{"formula": "In2Au6Cu", "sg": "C2/m, no. 12", "xc": "DFT (r2SCAN)", "mean bond length between the Cu site and its 12 nearest neighbours [Å]": 2.891}
{"formula": "Au3Cu5Co2Fe2", "sg": "Cm, no. 8", "xc": "DFT (PBEsol)", "mean bond length between the Cu site and its 12 nearest neighbours [Å]": 2.628}
{"formula": "Cu7Au3", "sg": "C2/m, no. 12", "xc": "DFT (r2SCAN)", "mean bond length between the Cu site and its 12 nearest neighbours [Å]": 2.660}
{"formula": "Ir2Co8CuNi", "sg": "C2", "xc": "DFT (PBEsol)", "mean bond length between the Cu site and its 12 nearest neighbours [Å]": 2.526}
{"formula": "CuPdTi2", "sg": "Pm", "xc": "DFT (PBEsol)", "mean bond length between the Cu site and its 12 nearest neighbours [Å]": 2.727}
{"formula": "Cu3Pd4Ta2", "sg": "C2/m, no. 12", "xc": "DFT (PBEsol)", "mean bond length between the Cu site and its 12 nearest neighbours [Å]": 2.701}
{"formula": "Al7Cu2Nb2Ta", "sg": "Cm, no. 8", "xc": "DFT (r2SCAN)", "mean bond length between the Cu site and its 12 nearest neighbours [Å]": 2.767}
{"formula": "Co2PdCu2", "sg": "C2/m", "xc": "DFT (PBEsol)", "mean bond length between the Cu site and its 12 nearest neighbours [Å]": 2.555}